When a (001) slab of V-Pd compound V₄Pd₅ (I4/mmm, no. 139) (7.4 Å film) is calculated with r²SCAN, the near-Fermi-level density of states (DOS, window half-width ≈ 0.2 eV) is 0.867 states/eV per atom.
When a (101) slab of Y-Pt-Au compound Y₅PtAu₄ (P4/mmm, no. 123) (10.4 Å film) is calculated with r²SCAN, the surface energy per unit area is 1.3 J/m^2.
We ran r2SCAN+SOC on neutral krypton in an interstitial position in Zr₂S (zirconium sulfide) (P6₃/mmc, no. 194) (24-atom cell, S-rich) (remark: doubtful: it includes the strain energy of another functional's geometry) and found that its defect formation energy is 7.7 eV.
When a nanosheet of Se1 Ta2 Te2 is calculated with r²SCAN, the E_vac − EF is 4.8 eV.
When the (110) surface of Fe4IrAl5 (P4/mmm) (4.1 Å film) is calculated with GGA-PBEsol, the E_vac − EF is 4.6 eV.
When neutral helium in an interstitial position in Ba2 Lu1 O6 Sb1 (Fm3̄m, no. 225) (40-atom cell, from the pure elements) is calculated with PBEsol+D3(BJ) (remark: doubtful: it includes the strain energy of another functional's geometry), the defect formation energy is 1.4 eV.
We ran r2SCAN+D3(BJ)-ATM+SOC on a neutral germanium antisite on the niobium site (site 2 of 4) in ordered TiNb₄Ge₁.₅Si₁.₅ (P1, no. 1) (32-atom cell) and found that its near-Fermi-level density of states (DOS, window half-width ≈ 0.4 eV) is 0.589 states/eV per atom.
When ScSbS3 (P21/m) is calculated with PET-OMat-S+D3(BJ) (machine-learned potential), the cell volume per atom is 23 Å^3/atom.
We ran mBEEF on the (11-20) surface of PdAgSn2 (P-3m1) (10.4 Å film) and found that its near-Fermi-level density of states (DOS, window half-width ≈ 0.2 eV) is 0.426 states/eV per atom.
When the Mg-Zr-Cu compound MgZr₄Cu (P4/mmm, no. 123) is calculated with TM, the near-Fermi-level density of states (DOS, window half-width ≈ 0.2 eV) is 0.789 states/eV per atom.
We ran BLYP on ordered BaZn₀.₇₅Cd₀.₂₅OS (Cm, no. 8) and found that its CBM effective mass is 0.27 m_0.
We ran PET-MAD-S 1.6 (machine-learned potential) on NaCuHgGeS4 (C2) and found that its cell volume per atom is 22 Å^3/atom.
We ran rMS-RPBEl on a gallium substitutional on aluminum (10-fold site) in τ4-FeAl₃Si₂ (Pbcn, no. 60) (1 in 12) and found that its energy of substitution is 0.2 eV.
We ran BLYP on the Ru-Cu-Al compound Ru₂CuAl₆ (C2/m, no. 12) (remark: doubtful: it includes the strain energy of another functional's geometry) and found that its formation energy from the elements is -0.4 eV/atom.
We ran SG4 on Be2C (Fm-3m) and found that its νH is 0.084, its longitudinal sound velocity vl (polycrystalline) is 14.51 km/s, its shear sound speed (polycrystalline) is 9.780 km/s and its θD from the mean sound velocity is 1690 K. Measurements on it find a Poisson's ratio of 0.1.
When Mg2Pd3As2 (C2/m) is calculated with LDA (remark: doubtful: it includes the strain energy of another functional's geometry), the formation energy from the elements is -0.6 eV/atom.
When a lithium substitutional on copper (site 2 of 3) in Y-Co-Cu compound Y₆CoCu₅ (C2/m, no. 12) (1 in 10) is calculated with BEEF-vdW, the near-Fermi-level density of states (DOS, window half-width ≈ 0.4 eV) is 0.767 states/eV per atom.
We ran HSE06 on the Y-Rh-Ga compound YRhGa (Pnma, no. 62) and found that its near-Fermi-level density of states (DOS, window half-width ≈ 0.4 eV) is 0.446 states/eV per atom.
We ran r2SCAN+SOC on a niobium substitutional on scandium in Sc-Ti-Ni compound ScTiNi (P6̄2m, no. 189) (1 in 9) (remark: doubtful: it includes the strain energy of another functional's geometry) and found that its energy of substitution is 0.9 eV.
We ran MACE-MPA-0 (machine-learned potential) on NbVIr6 (P-6m2) and found that its shear sound speed (polycrystalline) is 3.021 km/s and its θD from the mean sound velocity is 410.2 K.
We ran HSE06 on a neutral iridium antisite on the zirconium site in Zr-Ta-Ir compound ZrTaIr₂ (P4/mmm, no. 123) (32-atom cell) and found that its near-Fermi-level density of states (DOS, window half-width ≈ 0.4 eV) is 0.590 states/eV per atom.
When a (010) slab of Ta-Nb compound Ta₂Nb₇ (C2/m, no. 12) (9.3 Å film) is calculated with PET-OMAD-S (machine-learned potential), the surface energy per unit area is 2.2 J/m^2.
We ran HSE06 on the (110) surface of AuSnBi (F-43m) (12.1 Å film) and found that its calculated E_gap is 0.0 eV.
When a gallium substitutional on niobium in 2H-niobium disulfide (1 in 8) is calculated with r2SCAN+D3(BJ), the energy of substitution is 3.9 eV.